Computed values

According to HSE06, the nitrogen-barium pair (NO–BaHf) in monoclinic hafnium(IV) oxide (P21/c) (charge +2, spin 1/2, on the O site with 3 Hf at a mean 2.08 Å, about C1 symmetry, nucleus: O with 3 Hf at 2.10 to 2.16 Å, 2.65 Å from the atom with the most spin) has a Fermi contact hyperfine coupling a_iso of ¹⁷O of -3.13 MHz, an anisotropic ¹⁷O hyperfine coupling constant b (A∥ = a + 2b) of -2.83 MHz, a ¹⁷O quadrupolar coupling constant C_Q of 1.20 MHz, an EFG asymmetry parameter η of 0.58, a ∫(ρ↑ − ρ↓) dV over the atom's Voronoi cell of 0.015 electrons and a l = 1 component of the spin population in the atom's PAW sphere of 0.012 electrons.
According to G0W0@ωB97X-D3(BJ)//ωB97X-D3(BJ), gaseous TiF2(NMe2) (name: (dimethylamido)difluorotitanium) (remark: not checked against measurements) has a binding energy of occupied level 1, counted from the highest, with levels of like energy grouped of 8.0 eV, a binding energy of occupied level 2, counted from the highest, with levels of like energy grouped of 9.3 eV, a binding energy of occupied level 3, counted from the highest, with levels of like energy grouped of 12.0 eV, a binding energy of occupied level 4, counted from the highest, with levels of like energy grouped of 13.6 eV, a binding energy of occupied level 5, counted from the highest, with levels of like energy grouped of 14.2 eV and a binding energy of occupied level 6, counted from the highest, with levels of like energy grouped of 14.4 eV.
According to r2SCAN molecular dynamics, the recoil ejection of F from the surface of clean Ge(100)-p(2×2) buckled-dimer surface after addition of 1.6 HF per nm² (outermost F atom with 1 F-Ge bond to the surface, 5.227 eV recoil along the outward surface normal, 1.28 nm² cell, 0 K, single trajectory) has a maximum attractive force on the departing F atom of 3.15 eV/Å, an upward displacement of the F atom at maximum force of 0.45 Å, an exit angle relative to the surface normal as the fluorine breaks free of 14 deg, a kinetic energy of the outgoing fluorine atom transverse to the surface normal as it comes free of 0.05 eV, a substrate kinetic energy as the fluorine atom escapes from the surface of 0.11 eV and a displacement of the most displaced slab atom as the fluorine atom clears the surface of 0.32 Å.
At the PBEsol ΔSCF on r2SCAN+rVV10 geometries level, a C atom (in a molecule with no bond to the surface; bonded to 3 H and C) of intact adsorbed acetic acid on α-quartz SiO2(0001) with 9.7 geminal silanols per nm² (coverage 0.70 per nm²) (remark: not checked against measurements) shows a C 1s BE shift (reference: C attached to C and 3 H in AcOH vapor) of 0.05 eV.
According to HSE06 on r2SCAN geometries, an H atom (neighbours Ga at 1.62 Å (which has 3 O), Zn at 1.77 Å (3 O); nearest O at 2.66 and 2.70 Å) at an O vacancy holding one H (charge +1; as H on metal; the missing O was bonded to 1 Ga and 3 Zn; nearest metals Ga at 1.7 Å, Zn at 2.0 Å, Zn at 2.1 Å, Zn at 2.6 Å and Zn at 3.4 Å) in amorphous In-Ga-Zn oxide (In:Ga:Zn = 1:3:6) (remark: such values missed their lab check, which had only other elements; a learned potential made the glass) has a C_Q(²H) of 0.073 MHz and an EFG asymmetry parameter η of 0.33.
According to PBEsol on r2SCAN geometries, one impact of a neutral 25 eV O atom on bare Cu(111) slab (normal incidence, impact parameters 0.71 Å and 1.90 Å to two topmost Cu atoms, T = 0 K, at maximum force on the projectile) (remark: not checked against measurements; one trajectory, not a mean) has a potential energy relative to the slab at rest and the projectile at infinity of 9.36 eV.
According to r2SCAN+rVV10, the band of the rock of SiH2 bonded to two Ge (one mode per cell) at the reacting site before the step SiH2* → SiH* + H* (bridging neighbouring atoms of two dimers in one row (Ge and Ge)) on otherwise unpassivated Si(001)-2×1 with one Ge surface layer (2.4 nm² surface cell) has a ν̃_harm of 409 1/cm and a harmonic wavenumber ν̃ of the deuterated analogue (D instead of H) of 319 1/cm.
According to DD-PBE0 on HSE06 geometries, La on Zr's site next to a vacancy of O in monoclinic ZrO2 (P21/c) (charge +2, spin 1/2, on the O site with 3 Zr at a mean 2.09 Å, about C1 symmetry, nucleus: Zr with 7 O at 2.07 to 2.22 Å, 4.37 Å from the atom with the most spin) has a quadrupole interaction constant eQV_zz/h for zirconium-91 of -40.7 MHz and a ∫(ρ↑ − ρ↓) dV over the atom's Voronoi cell of 0.001 electrons.
According to HSE06, the nitrogen-magnesium pair (NO–MgAl) in theta-aluminum(III) oxide (lowest-energy configuration for each charge state) (remark: the pair may not be bound; the supercell may bias an open shell's anisotropy; not checked against measurements) has a (0/-1) charge transition level above the VBM at -1.5% hydrostatic volume change of 1.922 eV, a (0/-1) charge transition level above the VBM at +1.5% hydrostatic volume change of 1.938 eV, a Fermi level above E_V at which the stable charge state changes between 0 and -1, with +2% biaxial strain in the (001) plane of 2.192 eV, a defect level E(0/-1) − E_v, uniaxially stressed along [100] to -1% strain of 1.815 eV and a defect level E(0/-1) − E_v, uniaxially stressed along [100] to +1% strain of 2.041 eV.
At the HSE06 level, Pca2₁ ZrO2 with Ba on 6.25% and Ta on 12.5% of the cation sites (zero external stress, random alloy modelled by one Zr26Ta4Ba2O64 SQS) (remark: not checked against measurements) shows an average high-frequency dielectric constant ε_∞ of 4.72.
At the HSE06 on r2SCAN geometries level, the metal atom (of those within 4 Å) whose 1s level changes most at an O vacancy (charge +2) in amorphous In-Ga-Zn oxide (In:Ga:Zn = 2:1:3) (remark: such values missed their lab check; a learned potential made the glass; some sites include a lasting rearrangement of the glass) shows a mean absolute ⁶⁷Zn quadrupolar coupling constant C_Q over 17 sites where that atom is Zn of 34.6 MHz, a minimum magnitude of the ⁶⁷Zn quadrupolar coupling constant C_Q over 17 sites where that atom is Zn of 16.5 MHz, an unsigned ⁶⁷Zn QCC (C_Q), max. over 17 Zn sites of 58.8 MHz, a ⁶⁷Zn C_Q magnitude std. dev. (1σ, 17 Zn sites) of 14.0 MHz, an average absolute quadrupolar coupling constant C_Q of Zn-67, 5 sites bonded to 3 O of 49.9 MHz and an average absolute quadrupolar coupling constant C_Q of Zn-67, 11 sites bonded to 4 O of 29.2 MHz.
At the RPBE//rev-vdW-DF2 level, C2H2* scission to CHC* + H* on Si-terminated ZrSi2 (021) (axis convention c < a < b) shows an activation barrier relative to the adsorbed reactant of 0.99 eV and an E_a,app (from the gas-phase reactant) of -0.90 eV.
At the r2SCAN on HSE06 geometries level, the hafnium-hafnium pair (HfLa–HfLa) in hexagonal lanthanum sesquioxide (P-3m1) (charge -1, spin 1/2, about C1 symmetry, nucleus: O with 4 La at 2.32 to 2.39 Å, 4.5 Å from the atom with the most spin) (remark: this charge is never the stable one; the cell is far too small for this state) shows a ¹⁷O quadrupolar coupling constant C_Q of 0.77 MHz and a ∫(ρ↑ − ρ↓) dV over the atom's Voronoi cell of 0.064 electrons.
According to LAK on r2SCAN geometries, the O atom (of those within 4 Å) whose 1s level changes most at an O vacancy (charge +2) in amorphous indium gallium oxide with an atomic In:Ga ratio of 3:1 (remark: such values missed their lab check; a learned potential made the glass; some sites aren't minima in HSE06; some sites include a lasting rearrangement of the glass) has a 35-site mean of the magnitude of C_Q = eQV_zz/h for O-17 of 3.47 MHz, a smallest absolute ¹⁷O NQCC (C_Q) of 35 oxygen sites of 1.14 MHz, a maximum magnitude of the ¹⁷O quadrupolar coupling constant C_Q over 35 sites of 5.73 MHz, a 1σ variation over 35 sites in the unsigned ¹⁷O NMR quadrupolar coupling C_Q of 1.24 MHz, a mean absolute ¹⁷O NQCC (C_Q) for the 7 sites with a first coordination shell of 2 In and 1 Ga of 4.38 MHz and a mean absolute ¹⁷O NQCC (C_Q) for the 6 sites with a first coordination shell of 2 In and 2 Ga of 3.19 MHz.
At the r2SCAN+rVV10 level, Cl-adsorbed diamond(100) (θ = 4.0 Cl/nm², clean starting surface: 2×1, symmetric dimers) (1.01 nm² supercell) (remark: r2SCAN+rVV10's magnetism here may be an artefact; this method missed its lab check on level shifts) shows a HOMO level of the slab's upper half relative to vacuum of -6.04 eV and a CBM of the slab's upper half vs. vacuum of -4.18 eV.
At the PBEsol level, substitutional C at the N site in an amorphous Al2O3 stack between TiN(001) electrodes with 5.2 extra O/nm² (in the interfacial atomic layer of the electrode at interface 1, 5 Ti nearest neighbours, areal density 8.6×10¹³ cm⁻²) (remark: one site in one model) shows a net Bader charge of the C atom of -1.62 e.
At the PBEsol ΔSCF on r2SCAN+rVV10 geometries level, a Cl atom (bonded to 3 Zn of the surface) of reacted TiCl4 (split into Cl3Ti (on F, O and Zn) and Cl (on Zn)) on fluorinated wurtzite ZnO(10-10) (F coverage 11.9 nm⁻²) (adsorbed at a surface density of 0.75 × 10¹⁴ per cm²) (remark: its lab check passed, but had no case like this; the surface is metastable, as it has a lower form; other products may be lower) shows a Cl 2p3/2 binding energy (referenced to the vacuum level of the adsorbate-free surface, calibrated to one measured line) of 205.87 eV.
According to RPBE//rev-vdW-DF2, Si2H6(ads) → SiH3SiH2(ads) + H(ads) on Me-amd-precovered (3.2 nm⁻²) Co/Si-terminated CoSi(100) (1.56 nm² cell, Me-amd: N,N'-dimethylacetamidinate) (remark: not checked against measurements; it may split as it lands; the layer rearranges into a lower form than its reference; the layer has a lower arrangement that the search missed) has a surface reaction energy ΔE, each adsorbate in its own cell of -0.50 eV.
At the r2SCAN+rVV10 level, a polar o-phase (Pca21) Hf0.5Zr0.5O2 (111) layer between two grounded Rh (111) contacts (6 cation planes thick, ordered alloy, fcc Rh strained to fit the film, abrupt single-domain model, polarization counted from cubic fluorite, with 1 O removed for each outermost cation at its top interface) (remark: not checked against measurements) shows a ferroelectric modulation of the two-interface mean electron barrier (P↑ minus P↓) of -0.25 eV, an E_up − E_down per unit area of 0.35 J/m2 and a V_top for equally stable P↑ and P↓ states (first order) of -0.57 V.
According to HSE06, the titanium-carbon pair (TiSi–CSi) in 4H-carborundum (P63mc) (lowest-energy configuration for each charge state) (remark: not checked against measurements) has an ε(−1/0) − E_v of 2.82 eV, a linear pressure coefficient of ε(0/-1) − E_VBM of 12 meV/GPa and a pressure coefficient of the (0/-1) transition level relative to the conduction band, as depth below the CBM of -10 meV/GPa.
At the rev-vdW-DF2 level, CH3C(CH2)CH3 adsorbed on Al-terminated θ-CuAl2(001) precovered with 2.7 (Cp) per nm² (supercell area of 1.83 nm²) (remark: this method missed its lab check on clean surfaces) shows an E_ads (negative if bound) of -0.48 eV.
At the BEEF-vdW on rev-vdW-DF2 geometries level, an ordered monolayer of the thiol C12H26S (R-SH → RS* + ½ H2, R = dodecyl) on clean RuAl(110) surface (molecular coverage 3.19 nm⁻², 2 per periodic cell) (remark: not checked against measurements; r2SCAN+rVV10's magnetism here may be an artefact) shows a monolayer formation energy per molecule from the uncoated substrate and the vapor (negative values favorable) of -2.43 eV and a work function of the bare surface of 4.91 eV.
According to r2SCAN+rVV10, lithium and silicon co-doped GaN, hexagonal BN-like polymorph with planarity enforced, 4.17% and 8.33% of cation sites respectively (zero external stress, random alloy modelled by one Ga42Si4Li2N48 SQS) has an effective coordination number of Ga of 3.6, a mean bond distance of Ga to its bonded neighbours of 1.941 Å, an effective coordination number of Si of 3.9, a mean bond distance of Si to its bonded neighbours of 1.805 Å, an effective coordination number of Li of 3.4 and a mean bond distance of Li to its bonded neighbours of 2.001 Å.
At the r2SCAN+rVV10 level, the reaction Si-Si + H2 → Si-H + H-Si of one molecule with one Si-Si bond in amorphous SiOₓ with x = 1.75 (modelled as Si40O70) (at one 2.33 Å bond picked for a low transition state and as typical, with the attacked Si bonded to 3 O and 1 Si, and the leaving Si to 2 O and 2 Si at angles of 103°, 113° and 114° to the bond, at the transition state) (remark: the glass is a bond-switching model; other bonds change too) shows an imaginary vibrational frequency with the remaining glass atoms frozen of 708 1/cm, a Si···Si separation between the attacked centre and the departing atom of 2.65 Å, a distance between the attacked Si and the attacking H of the molecule of 1.67 Å, a distance d(H–H) between the molecule's attacking atom and the atom being transferred of 1.33 Å and a leaving Si–transferred H separation of 1.63 Å.
At the RPBE//rev-vdW-DF2 level, Co(tmeda)Cl2* + AlCl3* → Co(tmeda)Cl* + AlCl4* on the Al/Co-terminated CoAl(110) surface (tmeda: tetramethylethylenediamine) (remark: this method puts whole depositions too far uphill; may include the slab's own magnetism; a bond is so stretched that an adsorbate may be little more than its pieces) shows a surface reaction energy ΔE, each adsorbate in its own cell of -0.73 eV.
According to binary-encounter-Bethe (BEB) theory on G0W0 levels//ωB97X-D3(BJ), gaseous SiMe(OSiH3) (name: methyl(siloxo)silicon) (remark: not checked against measurements) has a total cross section for ionization by electron impact at 70 eV of 12.5 Å², a total cross section for ionization by electron impact at 100 eV of 11.9 Å², a total cross section for ionization by electron impact at 200 eV of 9.21 Å², a total cross section for ionization by electron impact at 500 eV of 5.29 Å² and a total cross section for ionization by electron impact at 1000 eV of 3.17 Å².
According to PBEsol, perovskite RbNbO3 (stress-free, space group Amm2, pseudocubic axes a ≤ b ≤ c, single domain at 0 K and fixed strain) (remark: the same calculation in r2SCAN+rVV10 missed its lab check; the perovskite cell is probably only metastable; the soft mode is very sensitive to the pseudopotentials; the cell is polar, so this may be a frozen ferroelectric's response; one mode may be slightly unstable) has a differential permittivity along a averaged over fields from −1 to +1 MV/cm of 174, a P_a(1 MV/cm) − P_a(0) of 15.33 μC cm⁻² and a stored energy density at 1 MV/cm along a of 4.46 J/cm³.
At the r2SCAN level, an In atom (bonded to 5 O; 2.58 Å from the defect) at interstitial H (charge +1; as a hydroxyl; nearest metals In at 2.6 Å, In at 2.6 Å, In at 2.7 Å, In at 2.7 Å and In at 2.8 Å) in In-Ga-Zn oxide (amorphous, 5:1:3 metal atomic ratio) (remark: such values missed their lab check, which had only other elements; a learned potential made the glass) shows a C_Q(¹¹⁵In) of 156 MHz and an EFG asymmetry parameter η of 0.29.
At the DD-PBE0 on HSE06 geometries level, the zirconium-oxygen pair (ZrAl–ON) in wurtzite aluminium nitride (charge 0, spin 1, about Cs symmetry, nucleus: Al with 1 O at 1.82 Å and 3 N at 1.85 to 1.88 Å, 3.21 Å from the atom with the most spin, mean of 2 alike) (remark: the ground state is unsure; the isotropic part lacks core polarization) shows an a_iso(²⁷Al) of 5.16 MHz and a b(²⁷Al) = (A_∥ − A_iso)/2 of 0.50 MHz.
At the HSE06 on r2SCAN geometries level, Be_i at the 30° Ga-core Shockley partial in cubic GaAs (gallium monoarsenide) (F-43m) (Burgers vector 1/6⟨112⟩, line along ⟨110⟩, glide plane (111), core structure: glide set, with its core atoms paired along the line, one defect per 16.0 Å of line) (remark: the same calculation in r2SCAN missed its lab check in Si; the core shifts or is rebuilt, so it depends on the defects' spacing; includes the potential of a charged line, which depends on the cell) shows a defect–dislocation binding energy for q = +2, positive for attraction of 1.43 eV.
At the harmonic transition-state theory on RPBE//rev-vdW-DF2 level, Ru(PF3)5* → Ru(PF3)4* + PF3* on Ru(0001) with 1.9 PF3/nm² preadsorbed (supercell area of 1.59 nm²) (remark: the saddle is mainly another motion than the bond's breaking; may be too fast, as any rise to the separated fragments isn't counted; further bonds break past the saddle; the reactant is unbound in this method, so this means little) shows a decadic logarithm of the forward rate coefficient in s⁻¹ at 200 °C of -6.2, a decadic logarithm of the forward rate coefficient in s⁻¹ at 300 °C of -3.2 and a decadic logarithm of the forward rate coefficient in s⁻¹ at 400 °C of -1.1.
At the ωB97M-V/SMD//B3LYP-D4 level, the cleavage of the Al–As bond by HF in water for the Al(OH)2(H2O)-AsH2 cluster model of AlAs (explicit solvation by 3 further H2O, 1 mol dm⁻³ etchant, mechanism in which the metal first coordinates the new ligand) (remark: this method missed its lab check; includes the metal's uptake of water; the metal may hold too few waters) shows an E_el(product complex) − E_el(separated reactants) of -163.7 kJ/mol.